Computed values

formula & symmetry & functional & elastic modulus C44 [GPa] & Poisson's ratio (Voigt–Reuss–Hill average) & longitudinal sound velocity vl (polycrystalline) [km/s] & transverse acoustic velocity vT in polycrystalline form [km/s] & Debye temperature derived from elastic moduli [K] \\
\hline
intermetallic CoNi2Zn & I4/mmm & MACE-MPA-0 (machine-learned potential) & 104.8 & 0.318 & 5.566 & 2.876 & 423.5 \\